Simulation summary

[MACE-MPA-0 (machine-learned potential)] ordered Ga₀.₂Al₀.₈N [No. 160]: elastic constant C44 = 97.31 GPa, Poisson's ratio (Hill average) = 0.257, Vickers hardness (empirical estimate) = 16.88 GPa
[MACE-MPA-0 (machine-learned potential)] WCu₅ [No. 182]: elastic constant C44 = 40.34 GPa, Poisson's ratio (Hill average) = 0.373, longitudinal speed of sound in a polycrystal = 4.787 km/s, transverse speed of sound in a polycrystal = 2.154 km/s, elastic Debye temperature = 310.5 K
[PET-OMat-S+D3(BJ) (machine-learned potential)] ordered GaTe₀.₅S₀.₅ [No. 187]: elastic constant C44 = 11.52 GPa, Poisson's ratio (Hill average) = 0.202
[DFT (PBEsol)] LiPdAgIn [No. 216]: elastic constant C44 = 58.55 GPa, Poisson's ratio (Hill average) = 0.398
[DFT (PBEsol)] Cd₄HgSSe₄ [No. 160]: elastic constant C44 = 13.16 GPa, Poisson's ratio (Hill average) = 0.372, longitudinal speed of sound in a polycrystal = 3.504 km/s, transverse speed of sound in a polycrystal = 1.584 km/s, elastic Debye temperature = 175.8 K
[PET-OMat-S (machine-learned potential)] ordered Ta₀.₅Nb₀.₅Co₃ [No. 123]: elastic constant C44 = 156.4 GPa
[DFT (r2SCAN)] ferroelectric lithium tantalate: elastic constant C44 = 95.88 GPa, Poisson's ratio (Hill average) = 0.218, longitudinal speed of sound in a polycrystal = 5.885 km/s, transverse speed of sound in a polycrystal = 3.535 km/s, elastic Debye temperature = 531.5 K [observed: C44 = 96 GPa (single crystal, 298 K, constant electric field), Poisson's ratio = 0.207 (trigonal, 298 K, Hill average of single-crystal elastic constants), longitudinal speed of sound = 6.2 km/s (single crystal), transverse speed of sound = 3.6 km/s, Debye temperature = 527.6 K (trigonal, 298 K, from elastic constants, Hill average of measured adiabatic single-crystal elastic constants)]
[PET-OMat-S (machine-learned potential)] Sn₂CGe [No. 160]: elastic constant C44 = 30.69 GPa